DFT results

[optB88-vdW//rev-vdW-DF2] CH3-precovered Ir(211) (6.4 CH3 per nm²) with adsorbed IrF6, cell cross-section 1.09 nm^2 (remark: the same calculation in rev-vdW-DF2 missed its lab check on clean surfaces; an adsorbed state may be short-lived; it binds differently on the clean surface): change in adsorption energy relative to the clean surface (positive = weaker binding) = 0.35 eV
[rev-vdW-DF2] (CH3)3CN-precovered Mo(321) (3.0 (CH3)3CN per nm²) with adsorbed CHOH, cell cross-section 1.67 nm^2 (remark: this method missed its lab check on clean surfaces; the layer rearranges into a lower form than its reference; the search may have missed a lower arrangement of the layer; the clean surface's cell may differ in width): change in adsorption energy relative to the clean surface (positive = weaker binding) = 0.25 eV
[rev-vdW-DF2] SiH2I* on Ni/Si-terminated NiSi(111) bearing 0.6 pre-adsorbed 1,4-diisopropyl-1,4-diazabutadiene (iPr-dad) molecules per nm², 1.54 nm² cell, iPr-dad: 1,4-diisopropyl-1,4-diazabutadiene (remark: this method missed its lab check on clean surfaces; the clean surface's cell may differ in width): change in adsorption energy relative to the clean surface (positive = weaker binding) = -0.07 eV
[r²SCAN+rVV10//rev-vdW-DF2] adsorbed N2 on the rhodium (111) surface already bearing 1.9 methylcyclopentadienyl groups per square nanometer, cell cross-section 1.57 nm^2 (remark: the same calculation in rev-vdW-DF2 missed its lab check on clean surfaces; the slab's lower magnetic state isn't used; the clean surface's cell may differ in width): change in adsorption energy relative to the clean surface (positive = weaker binding) = 0.01 eV
[r²SCAN+rVV10//rev-vdW-DF2] Ru(chd)(CO)3 adsorbed on Ru(10-15) precovered with 1.2 chd per nm², 1.69 nm² cell, chd: 1,3-cyclohexadiene (remark: the same calculation in rev-vdW-DF2 missed its lab check on clean surfaces; an adsorbed state may be short-lived; it may split as it lands): change in adsorption energy relative to the clean surface (positive = weaker binding) = 0.58 eV
[RPBE//rev-vdW-DF2] MoCl4 adsorbed on Si-terminated Mo3Si(110) precovered with 8.9 Si per nm², 1.35 nm² cell (remark: the same calculation in rev-vdW-DF2 missed its lab check on clean surfaces; it may split as it lands): change in adsorption energy relative to the clean surface (positive = weaker binding) = 0.93 eV
[optB88-vdW//rev-vdW-DF2] SiHCl2 on Si-terminated tetragonal MoSi2(112) in the presence of preadsorbed chlorine (8.1 × 10¹⁴ atoms/cm²), cell cross-section 1.24 nm^2 (remark: the same calculation in rev-vdW-DF2 missed its lab check on clean surfaces; the surface itself rearranges; the layer rearranges into a lower form than its reference; an adsorbed state may be short-lived; the layer has a lower arrangement that the search missed; may include a further rebuilding of the surface): change in adsorption energy relative to the clean surface (positive = weaker binding) = 1.65 eV
[optB88-vdW//rev-vdW-DF2] adsorbed Si2Cl6 on the Si-terminated CoSi2(111) slab with a preadsorbed iPr-dad coverage of 0.7 nm⁻², 1.49 nm² cell, iPr-dad: 1,4-diisopropyl-1,4-diazabutadiene (remark: the same calculation in rev-vdW-DF2 missed its lab check on clean surfaces; the clean surface's cell may differ in width): change in adsorption energy relative to the clean surface (positive = weaker binding) = -0.26 eV